Computed values

According to DFT-r2SCAN, Hf4GaGe in I422 has a formation energy of -0.61 eV per atom.
According to DFT-r2SCAN, CaNi$_{2}$Ge in P6$_{3}$/mmc, No. 194 has a real part of the dielectric function at 633 nm of -2.4 and an imaginary part of the dielectric constant at a wavelength of 633 nm of 9.8.
At the DFT-r2SCAN level, PtBiSb in P213 shows a Fermi-level density of states of 0.18 per eV per atom.
According to r2SCAN+rVV10, Ba$_{2}$InBiO in P2$_{1}$/m, No. 11 has a magnitude of the Bi quadrupole coupling constant of 384 MHz, a Bi NQR frequency ν$_{NQR}$ (highest line) of 63.9 MHz, an electric field gradient V$_{zz}$ at O of 5.55 ×10²¹ V/m², an EFG asymmetry parameter η at the O site of 0.38, a magnitude of the O quadrupole coupling constant of 3.43 MHz and an O NQR frequency ν$_{NQR}$ (highest line) of 1.00 MHz.